Calculated properties

With r2SCAN meta-GGA, we obtain for the scandium copper gallium sulfide Sc$_8$Cu$_4$Ga$_{32}$S (space group P4/mmm, no. 123) (spin-unpolarized) a volume of 17 Å³ per atom.

With r2SCAN+U+rVV10, we obtain for Mg4VO5 (space group I4/m) a volume of 9 Å³ per atom.